Computed values

| Formula | Space group | Theory | E_f [eV per atom] |
|---|---|---|---|
| ordered Cd0.5Mg0.5S | R3m | PET-MAD-S 1.6 (machine-learned potential) | -1.25 |